Calculated properties

crystal	space group	functional	remark	B_0 [GPa]
InGaPAs	#31	SevenNet-0 (machine-learned potential)	-	56
Fe2NiPt5	#139	PET-OMat-S (machine-learned potential)	-	157
Sb4SSeTe4	#8	PET-MAD-S 1.6+D3(BJ) (machine-learned potential)	-	33
CdHgSTe	#160	MACE-MPA-0 (machine-learned potential)	-	38
TiNbSi4	#22	PET-OMAD-S (machine-learned potential)	-	149
Fe3Co3Ni2Pd	#157	MACE-MPA-0 (machine-learned potential)	-	166
Fe3CoNi8	Pmmm	EAM (force field)	-	160
TiSiC2	P3m1	GGA-PBEsol	-	180
CdSnPbCl6	#149	GGA-PBEsol	-	38
NiAl5	#10	EAM (force field)	-	97
SnGeSeTe	#160	PET-MAD-S 1.6 (machine-learned potential)	doubtful: it relaxed to a cell whose proportions differ from the given one's by over 8%	28
Zr3TiRe8	P3m1	GGA-PBEsol	-	272